| formula | case | functional | remark | result |
|---|---|---|---|---|
| amorphous TiO2 with 4.1 OH per nm² | inhibitor layer of acetic acid (bound by AcOH + OH* → C2H3O2* + H2O), 1.46 nm² cell | ωB97M-V//r²SCAN+rVV10 | r2SCAN+rVV10 missed its lab check on layers' densities and losses; one patch of a glass that a learned potential made | reaction energy per added molecule from 0 to 0.7 per nm² -0.76 eV; reaction energy per added molecule from 0.7 to 1.4 per nm² -0.36 eV; reaction energy per added molecule from 1.4 to 2 per nm² -0.18 eV; reaction energy per added molecule from 2 to 2.7 per nm² -0.18 eV; reaction energy per added molecule from 2.7 to 3.4 per nm² -0.14 eV; reaction energy per added molecule from 3.4 to 4.1 per nm² 0.04 eV |
| α-cristobalite SiO2(101) with 4.9 single silanols per nm² | ordered monolayer of the silanetriol C12H25F3O3Si (O-H* + R-Si(OH)3 → O-Si(OH)2R* + H2O, R = 12,12,12-trifluorododecyl) | rev-vdW-DF2 | not checked against measurements; the silanes aren't cross-linked; a small difference, which magnifies errors | grafting energy per additional molecule between grafting densities of 2.45 and 4.90 nm⁻² (negative = favourable) -1.5 eV |
| bare Cu(100) | ordered monolayer of the phosphonic acid C12H27O3P (R-PO(OH)2 → RPO3* + H2, R = dodecyl) | rev-vdW-DF2 | not checked against measurements; a small difference, which magnifies errors | grafting energy per additional molecule between grafting densities of 3.94 and 4.51 nm⁻² (negative = favourable) 0.1 eV; grafting energy per additional molecule between grafting densities of 4.51 and 5.26 nm⁻² (negative = favourable) 2.7 eV |
| bare Mo(110) surface | inhibitor layer of 2,2,6,6-tetramethyl-3,5-heptanedione (enol) (bound by Hthd → C11H19O2* + ½ H2), supercell area of 1.54 nm² | RPBE//r²SCAN+rVV10 | r2SCAN+rVV10 missed its lab check on layers' densities and losses | reaction energy per added molecule from 0 to 0.7 per nm² -0.70 eV; reaction energy per added molecule from 0.7 to 1.3 per nm² -0.38 eV; reaction energy per added molecule from 1.3 to 2 per nm² 2.07 eV |
| aminated (001) surface of monoclinic HfO2 with bridging NH2 and OH densities of 3.8 and 3.8 nm⁻², respectively | inhibitor layer of aniline (bound by aniline + NH2* → C6H6N* + NH3), supercell area of 1.06 nm² | ωB97M-V//r²SCAN+rVV10 | r2SCAN+rVV10 missed its lab check on layers' densities and losses; the slab has a lower form | reaction energy per added molecule from 0 to 0.9 per nm² -0.08 eV; reaction energy per added molecule from 0.9 to 1.9 per nm² -0.20 eV; reaction energy per added molecule from 1.9 to 2.8 per nm² -0.21 eV; reaction energy per added molecule from 2.8 to 3.8 per nm² -0.34 eV |
| pristine Ru(0001) | ordered monolayer of the carboxylic acid C12H24O2 (R-COOH → RCOO* + ½ H2, R = undecyl) | rev-vdW-DF2 | not checked against measurements; a small difference, which magnifies errors | grafting energy per additional molecule between grafting densities of 3.97 and 4.54 nm⁻² (negative = favourable) -3.1 eV; grafting energy per additional molecule between grafting densities of 4.54 and 5.29 nm⁻² (negative = favourable) -1.3 eV |
| bare W(110) | inhibitor layer of ethanethiol (bound by EtSH → C2H5S* + ½ H2), 1.48 nm² cell | r²SCAN+rVV10 | this method missed its lab check on layers' densities and losses | reaction energy per added molecule from 0 to 0.7 per nm² -2.71 eV; reaction energy per added molecule from 0.7 to 1.3 per nm² -2.73 eV; reaction energy per added molecule from 1.3 to 2 per nm² -2.67 eV; reaction energy per added molecule from 2 to 2.7 per nm² -2.67 eV; reaction energy per added molecule from 2.7 to 4 per nm² -2.51 eV; reaction energy per added molecule from 4 to 4.7 per nm² -2.30 eV |
| OH-covered wurtzite CoO(0001) (5.7 bridging OH/nm²) as a model for the native oxide on Co | inhibitor layer of aniline (bound by aniline + OH* → C6H6N* + H2O), supercell area of 1.40 nm² | optB88-vdW//r²SCAN+rVV10 | r2SCAN+rVV10 missed its lab check on layers' densities and losses; this method nearly closes the oxide's gap | reaction energy per added molecule from 0 to 0.7 per nm² -0.20 eV; reaction energy per added molecule from 0.7 to 1.4 per nm² -0.20 eV; reaction energy per added molecule from 1.4 to 2.1 per nm² -0.24 eV; reaction energy per added molecule from 2.1 to 2.8 per nm² -0.30 eV; reaction energy per added molecule from 2.8 to 3.6 per nm² -0.03 eV; reaction energy per added molecule from 3.6 to 4.3 per nm² 0.24 eV |
| alpha-phase Al2O3 with a clean exposed (0001) plane | ordered monolayer of the phosphonic acid C4H11O3P (R-PO(OH)2 → RPO3H* + H*, R = butyl, H* on a surface anion) | optB88-vdW on rev-vdW-DF2 geometries | not checked against measurements; a small difference, which magnifies errors; at one density or more, protons moved, so the layer isn't quite the equation's product; at one density or more, includes a rearrangement of the surface | grafting energy per additional molecule between grafting densities of 2.56 and 3.41 nm⁻² (negative = favourable) -2.0 eV; grafting energy per additional molecule between grafting densities of 3.41 and 5.11 nm⁻² (negative = favourable) -3.7 eV |
| clean Cu2O(111) surface | ordered monolayer of the sulfonic acid C6H6O3S (R-SO3H → RSO3* + H*, R = phenyl, H* on a surface anion) | r²SCAN+rVV10 on rev-vdW-DF2 geometries | not checked against measurements; a non-stoichiometric surface may be more stable; a small difference, which magnifies errors; at one density or more, not every molecule is bonded to the surface; at one density or more, protons moved, so the layer isn't quite the equation's product; at one density or more, includes a rearrangement of the surface | grafting energy per additional molecule between grafting densities of 3.23 and 4.84 nm⁻² (negative = favourable) -0.9 eV |
| clean TiN(100) | inhibitor layer of (diethylamino)trimethylsilane (bound by SiMe3(NEt2) → SiC7H18N* + ½ H2), supercell area of 1.78 nm² | RPBE//r²SCAN+rVV10 | r2SCAN+rVV10 missed its lab check on layers' densities and losses; this layer may not form | reaction energy per added molecule from 0 to 0.6 per nm² 1.36 eV; reaction energy per added molecule from 0.6 to 1.1 per nm² 1.81 eV; reaction energy per added molecule from 1.1 to 1.7 per nm² 1.76 eV; reaction energy per added molecule from 1.7 to 2.2 per nm² 2.08 eV |
| Si(111) with every atop Si site capped by one H atom | ordered monolayer of the alkyne C6H10 (Si-H* + R-C≡CH → Si-CH=CHR*, R = butyl) | optB88-vdW on rev-vdW-DF2 geometries | not checked against measurements; a small difference, which magnifies errors | grafting energy per additional molecule between grafting densities of 3.13 and 3.91 nm⁻² (negative = favourable) -2.6 eV; grafting energy per additional molecule between grafting densities of 3.91 and 5.21 nm⁻² (negative = favourable) -1.5 eV |
| hydroxylated rutile SnO2(110), with 4.7 terminal OH and 4.7 bridging OH per nm² | inhibitor layer of (dimethylamino)trimethylsilane (bound by SiMe3(NMe2) + H* → SiC3H9* + C2H7N), supercell area of 1.29 nm² | HSE06-D3(BJ)//r²SCAN+rVV10 | r2SCAN+rVV10 missed its lab check on layers' densities and losses; this layer may not form | reaction energy per added molecule from 0 to 0.8 per nm² -0.89 eV; reaction energy per added molecule from 0.8 to 1.6 per nm² -0.96 eV; reaction energy per added molecule from 1.6 to 2.3 per nm² -1.00 eV; reaction energy per added molecule from 2.3 to 3.1 per nm² 0.34 eV |